Calculated properties

DFT (r2SCAN) run on a-InGaZnO4 at a low density of 5.24 g/cm³, O atom (bonded to 1 In and 2 Ga; 2.80 Å from the defect) at an O vacancy holding two H (charge +2; as one H on metal and a hydroxyl; the missing O was bonded to 2 Ga and 1 Zn; nearest metals Ga at 1.9 Å, Ga at 1.9 Å, Zn at 2.6 Å, In at 3.6 Å and Ga at 3.8 Å) (remark: not checked against measurements; a learned potential made the glass; without the cell's charged background, about 0.2 eV higher per unit of positive charge; with the core hole its sign may differ) finished: initial-state O 1s binding-energy shift (relative to its element's mean in the defect-free film) = 0.84 eV, initial-state O 1s binding-energy shift (relative to the same atom without the defect) = 0.17 eV